La4RuCu3 [Pmm2], Zn substituting for Cu (next to 7 La and 2 Ru), 1 in 12 / PBEsol / D(E) averaged from about 0.4 eV below to about 0.4 eV above EF: 0.888 states/eV per atom
YNi3AlTl [Imma, no. 74] / LDA / D(E) averaged from about 0.4 eV below to about 0.4 eV above EF: 0.818 states/eV per atom
HfRu2Ge [Fm-3m, no. 225] / vdW-DF3-opt1 / D(E) averaged from about 0.4 eV below to about 0.4 eV above EF: 0.197 states/eV per atom
Ti6GaSi [P-6m2, no. 187], Al dopant on a Si site, site fraction 1/6 / PBEsol / D(E) averaged from about 0.4 eV below to about 0.4 eV above EF: 0.971 states/eV per atom
Ti4MoC5 [R-3m], N substituting for C (site 1 of 3), 1 in 20 / r2SCAN+SOC / D(E) averaged from about 0.4 eV below to about 0.4 eV above EF: 0.269 states/eV per atom
AuCu2InS4 [I-42m, no. 121] / AM05 (remark: doubtful: the average over energy may be far from the value at the Fermi level itself, and can even change the other way) / D(E) averaged from about 0.4 eV below to about 0.4 eV above EF: 0.566 states/eV per atom
ScPd6Sb [P4/mmm, no. 123], As dopant on a Sb site, site fraction 1/4 / rMS-RPBEl / D(E) averaged from about 0.4 eV below to about 0.4 eV above EF: 0.474 states/eV per atom
kappa-Zr9Mo4O3, F dopant on an O site, site fraction 1/6 / HISS / D(E) averaged from about 0.4 eV below to about 0.4 eV above EF: 0.451 states/eV per atom
La6As2SeS3 [C2/m, no. 12], neutral S vacancy (site 1 of 2), cell size N_atoms = 36 / PBEsol / D(E) averaged from about 0.4 eV below to about 0.4 eV above EF: 0.514 states/eV per atom
La3AuAl3 [C2/m, no. 12], neutral La vacancy (next to 5 Al, 4 Au and 2 La), cell size N_atoms = 42 / r2SCAN / D(E) averaged from about 0.4 eV below to about 0.4 eV above EF: 0.646 states/eV per atom
Sc3Cu2Zn [P-3m1, no. 164] / HISS / D(E) averaged from about 0.4 eV below to about 0.4 eV above EF: 0.491 states/eV per atom
Pt2Sn3 [P63/mmc, no. 194], Pb dopant on a Pt site, Pb doping level: 25% / SCAN / D(E) averaged from about 0.4 eV below to about 0.4 eV above EF: 0.354 states/eV per atom